First-principles data

formula	system	functional	d_avg of the bonds involved in the stretching mode [Å]
α-cristobalite SiO2(101) slab bearing 4.9 single silanols (≡Si-OH) per square nanometer of surface	band of the O-H stretch of hydrogen-bonded OH bonded to Hf (one mode per cell) at the reacting site before the step O-Hf(C5H5)(OH)2* + H2O → O-Hf(OH)3* + CpH (earlier: HfCp(NMe2)3 binds at O-H and loses NMe2 as HNMe2, then H2O replaces the grafted group's NMe2 with OH, releasing HNMe2 (twice)), A_cell = 1.6 nm²	GGA-PBEsol	0.987